First-principles data

crystal; system; functional; remark; calculated band gap of the thin slab at the transition state, including surface states [eV]
Si(111), with one H on each top Si atom; etch step (*Si)3SiH + Br(g) → (*Si)3Si• + HBr(g) (Br• taking H), 1.15 nm² cell; HSE06-D3(BJ)//r2SCAN+rVV10; "its k-points omit Γ, so the gap may be too wide; the saddle may be that of another motion"; 1.16